Simulation summary

Formula	Case	Theory	Remark	2D elastic stiffness constant C11 of the monolayer [N/m]	2D elastic stiffness constant C12 of the monolayer [N/m]
WSSe homobilayer with atomic sequence Se-W-S-S-W-Se from the bottom, on the sliding pathway from AbA BcB to AbA CaC	P = 1 GPa along the layer normal, ABC notation starting at the bottom, uppercase for anion sites	LDA	not checked against measurements	145.8	27.4
α-In₂Se₃-prototype In₂S₃ bilayer (top layer fourfold side up, bottom layer fourfold side down) sliding from AbBcA BaCcB to AbBcA CbAaC	P = 1 GPa along the layer normal, ABC notation starting at the bottom, uppercase for anion sites	LDA	not checked against measurements	82.9	33.3